DFT results

Formula, Space group, Method, Average distance from the Ta site to its 12 nearest neighbors [angstrom]
In3Cd2ZnTa, C2/m, r2SCAN, 2.996